Calculated properties

- Cp overlayer on the (100) face of rhodium, 1.82 nm² surface supercell: RPBE//rev-vdW-DF2 (remark: not checked against measurements; a forced packing, past saturation) mean reaction energy per adsorbate for forming the adlayer from CH4(g) and H2(g), at 3.9 nm⁻² 6.29 eV